Calculated properties

Si self-diffusion along the Σ9 (114)[1-10] symmetric tilt grain boundary in diamond-cubic Si, q = 0 by DFT-PBEsol (remark: not checked against measurements) => v_Si migration energy, [1-10] direction 1.01 eV, v_Si migration energy, [22-1] direction 1.76 eV, Em(Si_i) along [1-10], self-interstitial 0.27 eV
amorphous SiO2/monolayer MoS2 stack, Si atom (bonded to 3 O at 1.63 to 1.65 Å and 1 Si at 2.43 Å; 1.4 Å from the defect's centre; 7.1 Å into the amorphous SiO2 from the interface) at an O vacancy (charge 0; 7.6 Å into the amorphous SiO2 from the interface) in a stack by HSE06 ΔSCF on HSE06+D3(BJ) geometries (remark: atoms' shifts narrowly missed their lab check; one small model of the interface; the frozen core made Si's shifts 12% too large in test molecules) => XPS binding-energy shift of Si 2p from the same atom's defect-free value -0.64 eV
amorphous In-Ga-Zn oxide (In:Ga:Zn = 1:4:1), In atom (bonded to 5 O; to 6 O without the defect; 2.33 Å from the defect) at an O vacancy (charge 0; the missing O was bonded to 1 In, 2 Ga and 1 Zn; nearest metals Ga at 1.5 Å, Zn at 1.7 Å, Ga at 2.3 Å, In at 2.3 Å and Ga at 3.5 Å) by LAK on r2SCAN geometries (remark: such values missed their lab check, which had only other elements; a learned potential made the glass) => ¹¹⁵In C_Q 126 MHz
amorphous Ga2O3, metal with the most spin at an O vacancy (charge +1) by LAK on r2SCAN geometries (remark: not checked against measurements; a learned potential made the glass; the isotropic part lacks core polarization; such forms are almost never the stable ones; some sites may ionize in a larger cell; some sites aren't minima in HSE06) => mean isotropic hyperfine constant a_iso for ⁶⁹Ga over 36 sites where that is Ga 2725 MHz, min. A_iso(⁶⁹Ga) of 36 sites where that is Ga 949 MHz, highest isotropic ⁶⁹Ga hyperfine coupling constant among 36 sites where that is Ga 5475 MHz, A_iso of ⁶⁹Ga, 1σ scatter over 36 sites where that is Ga 1101 MHz, isotropic ⁶⁹Ga hyperfine coupling (mean over the 9 sites where it's bonded to 4 O) 1898 MHz
amorphous In-Zn oxide (In:Zn = 5:1), In atom (bonded to 5 O; to 6 O without the defect; 2.45 Å from the defect) at an O vacancy (charge +2; the missing O was bonded to 2 In and 1 Zn; nearest metals Zn at 2.3 Å, In at 2.3 Å, In at 2.5 Å, Zn at 3.0 Å and Zn at 3.1 Å) by LAK on r2SCAN geometries (remark: such values missed their lab check, which had only other elements; a learned potential made the glass; the sign means little, as η is near 1) => ¹¹⁵In C_Q -255 MHz
bare Ru(0001), band of the symmetric C-H stretch of CH3 bonded to O (one mode per cell) at the reacting site before the step OMe* → H2C=O* + H* (earlier: OMe is adsorbed alone), 1.0 nm² cell by DFT-PBEsol (remark: not checked against measurements) => IR band intensity per simulation cell (electric field along the surface normal) 18 km/mol
ordered Ga0.5Al0.5Sb [P-4m2, #115], ruthenium atom occupying a gallium lattice site, alloy with an ordered atomic arrangement by DD-RSH-CAM => shortest Ru–Sb separation, defect charge +1 2.53 Å, displacement of Ru from the lattice site in charge state +1 0.08 Å, shortest Ru–Sb separation, defect charge 0 2.55 Å, displacement of Ru from the lattice site in charge state 0 0.07 Å, shortest Ru–Sb separation, defect charge -1 2.57 Å, displacement of Ru from the lattice site in charge state -1 0.01 Å
a-InGaZnO4 (cooling rate 270 K/ps), O atom (neighbours Ga at 1.84 Å (which has 4 O), In at 2.09 Å (4 O), In at 2.17 Å (5 O); 3.3 Å from the defect) at an O vacancy holding one H (charge 0; as H on metal; the missing O was bonded to 2 In, 1 Ga and 1 Zn; nearest metals In at 2.1 Å, Zn at 2.2 Å, In at 2.3 Å, Ga at 3.2 Å and Ga at 3.4 Å) by HSE06 on r2SCAN geometries (remark: not checked against measurements; a learned potential made the glass; it may ionize in a larger cell; this form is never the stable one in HSE06) => isotropic component of the ¹⁷O hyperfine tensor -111 MHz, ¹⁷O hyperfine principal value (smallest in magnitude) -95.0 MHz, intermediate-magnitude ¹⁷O A-tensor principal component -96.0 MHz, ¹⁷O hyperfine coupling Azz (largest-magnitude principal value) -140 MHz
RhSi (rhodium monosilicide) [Pnma, #62], vanadium atom occupying a silicon lattice site, Δμi ≤ 0 and vacancy E_f ≥ 0 as the only bounds on the rich limits, no limits from other compounds by PBEsol on r2SCAN geometries (remark: not checked against measurements) => solution energy of V under Rh-rich conditions, relative to bulk V 0.66 eV, solution energy of V under Si-rich conditions, relative to bulk V 2.43 eV
reaction Mo((CH3)3CNH)((CH3)3CN)(NH2)* → Mo((CH3)3CNH2)((CH3)3CN)(NH)* on Mo/N-terminated β-Mo2N(001) by harmonic transition-state theory on RPBE//rev-vdW-DF2 => log10 kb(300 °C) in s⁻¹, backward reaction 8.6
a-GaZnO (Ga:Zn = 2:1), Zn atom (bonded to 4 O at 1.84 to 2.09 Å), sample 6, generated by quenching, no defect introduced by LAK on r2SCAN geometries (remark: such values missed their lab check; a learned potential made the glass; the sign means little, as η is near 1) => nuclear quadrupole coupling constant C_Q of ⁶⁷Zn 29.0 MHz
adsorbate-free Ge(100) with buckled Ge-Ge dimers in a p(2×2) arrangement, Cl atom (bonded to Ge of the surface) of the adsorbed product of the step ZrCl4 → ZrCl3* + Cl*, at a coverage of 0.78/nm² by PBEsol ΔSCF on r2SCAN+rVV10 geometries (remark: not checked against measurements; the product may have lower forms) => Cl 2p3/2 core-level shift (CLS) from the line of Cl bound to Zr in gas-phase ZrCl4 -2.99 eV
an extra Co atom in amorphous SnO2, charge +3, mean over cells by HSE06 on r2SCAN geometries (remark: not checked against measurements; a learned potential made the glass; a lower path may be missing) => overall barrier to travel 10 Å from the most stable position 2.91 eV
rutile germanium oxide [P42/mnm, #136], chromium atom occupying a germanium lattice site, minimum-energy configuration at every charge state by DD-r2SCAN (remark: the supercell may bias an open shell's anisotropy; not checked against measurements) => lowest eigenvalue of the elastic dipole tensor in charge state 0 (positive for lattice expansion) 0.0 eV, intermediate eigenvalue of the elastic dipole tensor in charge state 0 (positive for lattice expansion) 0.4 eV, largest principal value of the elastic dipole tensor in charge state 0 (positive for lattice expansion) 2.8 eV
amorphous Al2O3 on β-Ga2O3(-201), added F atom (bonded to 2 Al at 1.78 to 1.79 Å with an angle of 152°; 1.2 Å into the amorphous Al2O3 from the interface) at an O vacancy with added 2 F (charge 0; 0.9 Å into the amorphous Al2O3 from the interface) in a stack by PBEsol ΔSCF on HSE06 geometries (remark: atoms' shifts narrowly missed their lab check; one small model of the interface; the glass has partly ordered) => core-level F 1s binding energy (from the valence band maximum of β-Ga2O3, calibrated to one measured line) 684.15 eV
amorphous phase of In-Ga-Zn-O with 2:3:1 cation stoichiometry, O atom (bonded to 4 In; 3.00 Å from the defect) at an O vacancy (charge 0; the missing O was bonded to 1 In and 2 Ga; nearest metals Ga at 1.7 Å, Ga at 1.8 Å, In at 2.6 Å, In at 3.2 Å and Zn at 3.5 Å) by HSE06 on r2SCAN geometries (remark: such values missed their lab check; a learned potential made the glass) => oxygen-17 quadrupolar coupling C_Q 1.38 MHz
aqueous conversion of [Bi(C6H4O2)(OH)(H2O)2] (roughly square pyramidal, singlet, ligand bound by 2 phenolic O) to [Bi(C6H4O2)(OH)(H2O)] (seesaw, singlet, ligand bound by 2 phenolic O), balanced by liquid water; ligand, in any protonation state: catecholate by ωB97M-V/SMD//B3LYP-D4 with no outer waters (remark: not checked against measurements) => standard ΔG at 25 °C -6.3 kJ/mol
bulk GaN (P63mc) in which fluorine occupies 2.78% of the nitrogen positions (impurity density 1.2×10²¹ cm⁻³), periodic array of neutral dopants, at the undoped r2SCAN lattice, second-lowest competing form, site symmetry m by DFT-r2SCAN (remark: not checked against measurements) => energy relative to the preferred form with site symmetry m 0.08 eV, mean radius R1 of the first coordination shell of F 2.195 Å, min. NN distance of F 1.901 Å, maximum nearest-neighbor (NN) distance d_max of F 2.480 Å, off-centre displacement of fluorine 0.86 Å
sapphire (aluminium oxide), defect pair of a magnesium atom occupying an aluminum lattice site and an yttrium atom occupying an aluminum lattice site, minimum-energy configuration at every charge state by HSEsol (remark: not checked against measurements) => lowest eigenvalue of the elastic dipole tensor in charge state -1, with the Fermi level at the VBM (positive for lattice expansion) 17.5 eV, middle eigenvalue of the elastic dipole tensor, charge state -1, EF at the valence band maximum (positive for lattice expansion) 33.9 eV, largest elastic dipole eigenvalue at charge -1, Fermi energy at the valence-band maximum (positive if the lattice expands) 36.9 eV
a-GaZnO (Ga:Zn = 1:1), O atom (bonded to 2 Ga and 1 Zn; 2.52 Å from the defect) at interstitial H (charge -1; as H on metal; nearest metals Zn at 1.6 Å, Zn at 1.7 Å, Ga at 3.2 Å, Ga at 3.2 Å and Ga at 3.5 Å) by LAK on r2SCAN geometries (remark: such values missed their lab check; a learned potential made the glass; usually not the lowest form at this charge; includes a lasting rearrangement of the glass) => oxygen-17 quadrupolar coupling C_Q -3.66 MHz
reaction SiF3-SiH2SiH3 + OH⁻ (Si-Si cleavage, aqueous, Si cluster model), with 3 extra explicit water molecules and 1 M etchant, via an associative route by PBE0-D3(BJ)/SMD//B3LYP-D4 (remark: this method missed its lab check; in ωB97M-V/SMD it lies below a neighboring minimum, so is no barrier from that side) => G_rel of the 2nd TS (2 H transfers, T = 25 °C, zero at isolated reactants) 11.3 kJ/mol
gaseous SiCpF3, name: (cyclopentadienyl)trifluorosilane by G0W0@ωB97X-D3(BJ)//ωB97X-D3(BJ) (remark: not checked against measurements) => binding energy of occupied level 17, counted from the highest, with levels of like energy grouped 23.1 eV, binding energy of occupied level 18, counted from the highest, with levels of like energy grouped 27.2 eV, binding energy of occupied level 19, counted from the highest, with levels of like energy grouped 37.6 eV, binding energy of occupied level 20, counted from the highest, with levels of like energy grouped 38.3 eV
CdTe (F-43m) with P on 6.25% of the Te sites (9.0×10²⁰ cm⁻³), periodic array of neutral dopants, at the undoped r2SCAN+rVV10 lattice, no spin-orbit coupling by HSE06 on r2SCAN geometries (remark: not checked against measurements) => E_VBM − EF (pristine host, rigid bands, equal hole concentration) 0.206 eV, rigid-band density of states at the Fermi level of the undoped host at the same hole concentration 6.9e+21 per eV per cm³
transition state for the gas-phase silylation reaction NbCl5 + Si2Cl6 → Nb(SiCl3)Cl4 + SiCl4, on the singlet potential energy surface by ωB97X-D3(BJ) => interatomic distance R(Si-Cl) of the incipient bond 2.13 Å, Mayer bond order of the forming Si-Cl bond 0.91
pristine GaAs(110), F atom (bonded to Ga of the surface) of the adsorbed product of the step WF6 → WF5* + F*, at a coverage of 0.74/nm² by PBEsol ΔSCF on r2SCAN+rVV10 geometries (remark: its lab check passed, but had no case like this; the product may have lower forms; less sure, as electrons probably drifted into a level that the hole pulls down) => BE(F 1s) relative to E_vac of the surface prior to adsorption (single-line experimental calibration) 688.18 eV
amorphous Ga-Zn oxide (Ga:Zn = 1:5), O atom (bonded to 4 Zn; 2.59 Å from the defect) at an O vacancy with one H 2.3 Å away (charge -1; as H on metal; the missing O was bonded to 1 Ga and 3 Zn; the metals nearest to the vacant site are Zn at 1.3 Å, Ga at 1.5 Å, Zn at 2.0 Å, Zn at 2.4 Å and Zn at 3.5 Å) by DFT-r2SCAN (remark: not checked against measurements; a learned potential made the glass; metals trap two of the electrons, and in HSE06 such forms are almost never as stable as charge +1; without the cell's charged background, about 0.2 eV higher per unit of positive charge; with the core hole its sign may differ) => initial-state contribution to the O 1s binding energy shift from the average over O atoms in the defect-free film -0.16 eV, initial-state contribution to the O 1s binding energy shift, referenced to the same atom with no defect present 0.20 eV
ZnO (zinc(II) oxide), chromium atom occupying a zinc lattice site, minimum-energy configuration at every charge state by DFT-HSE06 (remark: not checked against measurements) => ΔEf (q = +1, EF = E_VBM) at a hydrostatic volume change ΔV/V0 = -1.5% 26 meV, ΔEf (q = +1, EF = E_VBM) at a hydrostatic volume change ΔV/V0 = +1.5% -25 meV, strain-induced shift in formation energy under -2% in-plane biaxial strain on (001), q = +1, EF = E_VBM 130 meV, strain-induced shift in formation energy under +2% in-plane biaxial strain on (001), q = +1, EF = E_VBM -146 meV, formation enthalpy change of the defect in charge state +1 with uniaxial loading along [100] to -1% strain, preferred orientation, Fermi energy at the valence-band edge 19 meV, formation enthalpy change of the defect in charge state +1 with uniaxial loading along [100] to +1% strain, preferred orientation, Fermi energy at the valence-band edge -30 meV
gaseous P(OMe)3, name: trimethoxyphosphine by G0W0@ωB97X-D3(BJ)//ωB97X-D3(BJ) => binding energy of occupied level 13, counted from the highest, with levels of like energy grouped 17.1 eV, binding energy of occupied level 14, counted from the highest, with levels of like energy grouped 19.2 eV
β-ZrF4(100) with one ZrF4 adunit, ligand transfer F* + Sn(acac)2 → acac* + SnF(acac), which hands acac to the added Zr atom (originally bonded to 6 F), 1.54 nm² slab cell by ωB97M-V//r2SCAN+rVV10 (remark: not checked against measurements; crowded by its periodic images) => energy of adsorption before the reaction step (negative if bound) -1.84 eV
a C vacancy near the interface of SiO2 on the polar faces of 4H-SiC (model 3), 3.2 Å into the 4H-SiC from interface 2, the C face, (000-1), of 4H-SiC against SiO2, at a site bonded to 4 Si by DFT-HSE06 (remark: one site in one model; includes a wider rearrangement of the stack; the carrier is trapped on other atoms nearby; involves a charge that breaks a bond of the interface's own; this method missed its lab check) => effective U for charge state -1 -0.46 eV
Al substituting for W at the coincidence interface of tetragonal WSi2(110) with N-terminated TiN(111), A = 0.71 nm² per solute, coincidence lattice of 4:9 surface meshes, azimuthal rotation 0.2°, TiN strained by 1.2% and 0.4% by DFT-PBEsol (remark: the same calculation in r2SCAN missed its lab check; an idealized interface, with no sites tried inside the TiN; the fracture surfaces are metastable) => ΔW_sep per solute atom (Rice-Wang), solute on the WSi2 fracture surface, negative for embrittlement -0.45 eV
a-InGaO (In:Ga = 3:1), O atom (bonded to 3 In and 1 Ga; 3.03 Å from the defect) at an O vacancy holding two H (charge 0; as two H on metals; the missing O was bonded to 2 In and 2 Ga; nearest metals Ga at 1.8 Å, In at 2.3 Å, Ga at 2.5 Å, In at 2.6 Å and Ga at 3.5 Å) by DFT-r2SCAN (remark: not checked against measurements; a learned potential made the glass; with the core hole its sign may differ) => initial-state contribution to the O 1s binding energy shift from the average over O atoms in the defect-free film 0.55 eV, initial-state contribution to the O 1s binding energy shift, referenced to the same atom with no defect present 0.19 eV